DFT results

Formula & Symmetry & Theory & Remark & Energy relative to the Pmm2 order with 50% unlike pairs [meV/atom] \\
\hline
CoCuNiRh & C2 & GGA-PBEsol & doubtful: it includes the strain energy of another functional's geometry & -18.14 \\